Q: What does r2SCAN on r2SCAN+rVV10 geometries give for a surface Hf atom (bonded to 4 F and O, and to 2 N of the adsorbate; 0.1 Å below the adsorbate-free surface's top heavy atom) beside intact adsorbed SiMe2(NMe2)2 on fluorinated monoclinic HfO2(-111), with 18.3 F per nm² (coverage 0.76 per nm²) (remark: the surface is metastable, as it has a lower form; a bond of the surface opens)?
A: The ground-state QTAIM charge of Hf is 2.71 e and the Bader charge on Hf in the core-hole state, including the charge of the hole is 2.84 e.